Simulation summary

Task: estimate the LAK on r²SCAN geometries result for a Zn atom (bonded to 4 O; 3.90 Å from the defect) at interstitial H (charge -1; as H on metal; nearest metals Zn at 1.7 Å, In at 1.8 Å, Ga at 2.5 Å, Zn at 3.3 Å and Zn at 3.3 Å) in amorphous InGaZnO4 (cooled at 270 K/ps) (remark: such values missed their lab check; a learned potential made the glass; usually not the lowest form at this charge).
Answer: quadrupole coupling C_Q of ⁶⁷Zn 25.5 MHz